Computed values

compound	symmetry	case	method	remark	result
intermetallic Ag3Bi2	C2/m	-	WC	-	calculated bandgap 0.00 eV
La4PS7	P-4m2	-	HISS	-	density of states N(E) averaged over approximately EF ± 0.4 eV 0.135 states/eV per atom
In2Ga2P3As	Pm	+1.5% biaxial strain in the (001) plane	GW (G0W0 from PBE)	-	calculated bandgap 0.75 eV
intermetallic RuCoAl	Cmcm	-	WC	-	net magnetic moment μ 0.62 μB/atom
Na2UF6	Immm	-	SevenNet-l3i5 (machine-learned potential)	-	K0 39 GPa
SnGe2O4	Pmc2_1	-	r²SCAN	-	theoretical density 5.649 g/cm3; average distance from each atom to its closest neighbor 1.941 Å; a 5.734 Å; lattice constant b 8.457 Å; lattice parameter c 7.952 Å; mean first-shell distance ⟨R⟩ for the Ge site 1.969 Å
HfPt2S3Se3	P3m1	-	PET-MAD-S 1.6+D3(BJ) (machine-learned potential)	-	volume per atom 21.0 Å^3/atom
strontium scandium niobium oxide Sr2ScNbO6	Fm-3m	-	SevenNet-l3i5 (machine-learned potential)	-	volume per atom 13.7 Å^3/atom
intermetallic MgZnSnAl2	I4mm	-	HSE06	doubtful: it includes the strain energy of another functional's geometry	E_form 0.06 eV per atom
intermetallic Y2PdCu3Ga4	P-4m2	-	PET-OMat-S (machine-learned potential)	-	lowest zone-centre optic mode frequency (negative when imaginary) 67.19 cm^-1
Ti4GeC2P	P-6m2	-	MS-B86bl	-	density of states N(E) averaged over approximately EF ± 0.2 eV 0.374 states/eV per atom
ruthenium telluride RuTe5	Cmmm	-	r²SCAN	-	volume per atom 28.5 Å^3/atom